Calculated properties

Task: estimate the r²SCAN result for LiBa2GaO4 (#11).
Answer: ΔE_f -2.56 eV atom⁻¹